crystal, space group, functional, result
NiAuGa₄, "P4/mmm, No. 123", r²SCAN, absorption of a small sphere in water (400 to 700 nm) 14 μm²/μm³; absorption of a small sphere in water (700 to 1350 nm) 3.8 μm²/μm³
BaPtCuBi2, P21/m, r²SCAN+rVV10, volume 25.6 Å³ per atom
Y₂Rh₂Zn₃, "C2/m, No. 12", r²SCAN, resistivity times mean free path along worst axis 20.1 ×10⁻¹⁶ Ω m²
Ti4BBi2, I4/m, r²SCAN, net magnetic moment 0.00 μB per atom
Fe₃Pt₂, "Fdd2, No. 43", r²SCAN, states at the Fermi level per eV per atom of its element (Fe 3d) 0.45; states at the Fermi level per eV per atom of its element (Pt 5d) 0.20
NbVC₂, "R3̄m, No. 166", r²SCAN, states at the Fermi level per eV per atom of its element (Nb 4d) 0.34; states at the Fermi level per eV per atom of its element (V 3d) 0.94; states at the Fermi level per eV per atom of its element (C 2p) 0.13
HfZrRh, "I4mm, No. 107", r²SCAN, shear modulus 57.8 GPa; Young's modulus 153 GPa; Poisson ratio 0.33; density 10.9 g/cm³; hydrostatic bulk modulus 148 GPa; universal anisotropy index 0.19
Ac₂AlRhO₆, "Fm3̄m, No. 225", r²SCAN, field gradient Vzz (Al) 0.00 ×10²¹ V/m²; field gradient Vzz (Rh) 0.00 ×10²¹ V/m²; field gradient Vzz (Ac) 0.00 ×10²¹ V/m²; field gradient Vzz (O) 8.39 ×10²¹ V/m²; field gradient's asymmetry (O) 0.00; quadrupole coupling size (O) 5.20 MHz
Ba₂Zn₅Si₃, "P4mm, No. 99", r²SCAN, mean Bader basin volume (Ba) 24.8 Å³; mean Bader basin volume (Zn) 17.7 Å³; mean Bader basin volume (Si) 23.0 Å³
Ba₂CdNpS₅, "Cmc2₁, No. 36", r²SCAN+rVV10, field gradient Vzz (Cd) 16.2 ×10²¹ V/m²; field gradient's asymmetry (Cd) 0.50
ZrCo₃P₂, "C2/m, No. 12", r²SCAN, states at the Fermi level 0.37 per eV per atom
Fr2NaNpCl6, Fm-3m, r²SCAN+U, "sizes of spin moments (with spin-orbit coupling, Np) 3.56 μB; net spin moment (with spin-orbit coupling) 3.88 μB per formula unit"
MnSn₄Te₅, "I4, No. 79", r²SCAN+rVV10 shifted to the HSE06 gap, computed onset above band gap 0.45 eV; onset of direct absorption at 10 per μm 1.02 eV; direct absorption at 589 nm 100 per μm; efficiency of an ideal solar cell 0.5 μm thick by direct absorption 8.0 %
BaVN3, P21/m, r²SCAN, wavelength (dip in reflectance) 570 nm; reflectance (dip in reflectance) 31 %
CsRb₂CuO₂, "Pnnm, No. 58", HSE06, computed band gap 3.05 eV
BaIr₂Sb₂, "P2₁/m, No. 11", r²SCAN, mean Bader basin volume (Ba) 24.1 Å³; mean Bader basin volume (Ir) 24.3 Å³; mean Bader basin volume (Sb) 21.8 Å³
Sc5TiC4, C2/m, r²SCAN, states at the Fermi level 0.20 per eV per atom
AuInS₂, "I4̄2m, No. 121", r²SCAN+rVV10, mean electron effective mass 0.75 electron masses
PrPt, "Cmcm, No. 63", r²SCAN, wavelength (dip in reflectance) 720 nm; reflectance (dip in reflectance) 38 %
beta-CaCu, -, r²SCAN, mean Bader basin volume (Ca) 16.3 Å³; mean Bader basin volume (Cu) 30.9 Å³
LaRhTl, P-62m, r²SCAN, "electrons per atom (filled shells, La 5d) 2.1; band centre from the Fermi level (filled shells, La 5d) -2.27 eV; electrons per atom (filled shells, La 4f) 0.2; band centre from the Fermi level (filled shells, La 4f) -1.54 eV; electrons per atom (filled shells, Rh 4d) 8.4; band centre from the Fermi level (filled shells, Rh 4d) -2.00 eV"
Ni₂BiAs, "Pbcm, No. 57", r²SCAN, wavelength (dip in reflectance) 450 nm; reflectance (dip in reflectance) 48 %
LaCoCuAl₅, "Imm2, No. 44", r²SCAN, formation energy -0.46 eV per atom
CaRu₂B₂, "C2/c, No. 15", r²SCAN, nearest neighbours (Ru–B) 2.02 Å; nearest neighbours (Ca–B) 2.82 Å
NaCeTi₂O₆, "R32, No. 155", r²SCAN+U shifted to the HSE06 gap, refractive index at long wavelengths 2.26; electronic permittivity 5.10; refractive index at 589 nm 2.45; birefringence at long wavelengths 0.019; birefringence at 589 nm 0.004; onset of direct absorption at 1 per μm 2.13 eV
Pb(N₃)Cl, "P2₁/m, No. 11", r²SCAN, elastic constant (C46) 3.0 GPa
KNaPu₂Br₈, "P2/m, No. 10", r²SCAN+U, computed least direct gap 1.99 eV; computed band gap with spin-orbit coupling 1.80 eV
Pd₆InAs, "P4/mmm, No. 123", r²SCAN, "electrons per atom (filled shells, Pd 4d) 9.3; band centre from the Fermi level (filled shells, Pd 4d) -2.69 eV; electrons per atom (filled shells, In 5s) 1.1; band centre from the Fermi level (filled shells, In 5s) -5.99 eV; electrons per atom (filled shells, In 5p) 1.9; band centre from the Fermi level (filled shells, In 5p) -3.76 eV"
Nd₃FeGaSe₇, "P6₃, No. 173", r²SCAN, hole mass (in the ab plane) 9.9 m_e; hole mass (along c) 1.7 m_e
Y2(CO3)3, I213, r²SCAN, shear modulus 31.0 GPa; Young's modulus 81.0 GPa; Poisson ratio 0.30; density 3.13 g/cm³; hydrostatic bulk modulus 68.9 GPa; universal anisotropy index 1.8
FeW(PO₄)₂, "P2₁/m, No. 11", r²SCAN+U, shear modulus 35.8 GPa; Young's modulus 89.0 GPa; Poisson ratio 0.24; density 4.95 g/cm³; hydrostatic bulk modulus 56.3 GPa; universal anisotropy index 0.79
Y2Rh3Au, R-3m, r²SCAN, states at Fermi level with spin-orbit coupling 0.75 per eV per atom